r²SCAN on r²SCAN+rVV10 geometries gives one Xe atom in amorphous GeS2 (at one cell's bottleneck, in a ring of 12 Ge and 12 S atoms, centred 2.73 Å from the nearest atom of the undisturbed glass, closest contact Xe to S 3.35 Å) (remark: not checked against measurements; a learned potential made the glass; the top is approximate, as no saddle converged) a permeation activation energy EP (maximum along the most favorable pathway through the glass, measured from the free gas) of 0.85 eV and an activation energy for diffusion, from the most stable site to the top of the easiest path through the glass of 0.93 eV.